Calculated properties

At the r²SCAN+SOC level, Ag2CdGeTe2Se2 in C2 (remark: The undoped crystal's own electrons and holes change the coefficient by 10 μV/K or more up to 10¹⁹ per cm³ at 600 K and up to 10²⁰ at 900 K, and the second set's often at heavier doping and lower temperature too. Those values, of which some even have their sign reversed, hang on the gap, and on giving electrons and holes the same relaxation time. r2SCAN usually makes a gap too narrow. HSE06 gives these bands a gap of 0.67 eV) shows a ratio of electrical conductivity to relaxation time at room temperature without doping of 0.0079 ×10¹⁸ per Ω m s, a ratio of electrical conductivity to relaxation time at 600 K without doping of 0.25 ×10¹⁸ per Ω m s and a ratio of electrical conductivity to relaxation time at 900 K without doping of 0.97 ×10¹⁸ per Ω m s.

According to r²SCAN+SOC, p-type transport in In₂SiTe in I4̄2d, tetragonal (remark: The undoped crystal's own electrons and holes change the coefficient by 10 μV/K or more up to 10¹⁸ per cm³ at 900 K, and the second set's often at heavier doping and lower temperature too. Those values hang on the gap, and on giving electrons and holes the same relaxation time. r2SCAN usually makes a gap too narrow. HSE06 gives these bands a gap of 0.98 eV) has a highest power factor normalised by the relaxation time at room temperature of 6.7 ×10¹⁰ W/(m K² s), a highest power factor normalised by the relaxation time at 600 K of 25 ×10¹⁰ W/(m K² s) and a highest power factor normalised by the relaxation time at 900 K of 49 ×10¹⁰ W/(m K² s).

At the r2SCAN level, pyrite-type OsS2 in Pa-3 shows a minimum S–S interatomic distance of 2.25 angstrom and a minimum Os–S interatomic distance of 2.36 angstrom.

At the HSE06+SOC level, p-type transport in zinc diphosphide in Pna2₁, orthorhombic shows a peak relaxation-time-normalized power factor at room temperature with S at least 100 μV K⁻¹ in absolute value of 27 ×10¹⁰ W/(m K² s).

According to r2SCAN, strontium dialuminate in Pmn2₁, orthorhombic (T = 300 K) has a 50% thermal conductivity accumulation frequency of 309 cm^-1 and a 90% thermal conductivity accumulation frequency of 568 cm^-1.

According to r²SCAN+rVV10 and r²SCAN, Cd4Te3S in Pmm2 has a frequency of the most intense IR-active phonon of 259 cm^-1, an absolute infrared intensity of the most intense band of 249 km/mol, a ΣI_IR of 1480 km/mol and a highest infrared-active longitudinal optical mode frequency of 274 cm^-1.

According to r²SCAN and r²SCAN+rVV10, Ag2Ga2TeSe3 in C2 has a static k value of 10.9.

At the r2SCAN level, the 1s core orbital of carbon in Zr₃Al₃C₅ in P6₃/mmc, hexagonal (reference: graphite, in space group 194) shows a binding energy with respect to E_F of 281.97 eV, a shift in binding energy of -2.43 eV, a core-level shift excluding final-state screening of -1.38 eV and a final-state screening contribution to the chemical shift of -1.05 eV.